GaAlNP (R3m) / r²SCAN / electronic density of states near the Fermi level (within about 0.4 eV) 0.108 states/eV per atom
rock-salt indium mononitride (Fm-3m), (110) facet, 4.9 Å thin film / GGA-PBEsol / surface energy per unit area 1.79 J/m^2
MoNi (P4/mmm), (110) facet, 7.4 Å thin film / GGA-PBEsol / mean nearest-neighbour distance 2.496 Å / extent of the slab's atomic coordinates along the surface normal 5.445 Å / minimum interatomic distance 2.474 Å
A-type yttrium sesquioxide (P-3m1) / HSEsol / computed VBM–CBM gap 5.67 eV [experiment: Y2O3 (Ia-3): band gap = 5.6 eV (approximate)]